At the r2SCAN level, a nitrogen–silicon defect pair (N<sub>O</sub>–Si<sub>Hf</sub>) in m-hafnium oxide (charge -1, at a 4-fold site of O, C1 symmetry, atom: the defect's Si, with 3 O and 1 N as neighbours) shows an Einstein frequency along the stiffest axis (all other atoms fixed) of 603 cm^-1, a ν̃_E (intermediate-stiffness axis, all other atoms fixed) of 596 cm^-1 and a lowest principal Einstein frequency of the atom with the rest of the lattice held fixed of 506 cm^-1.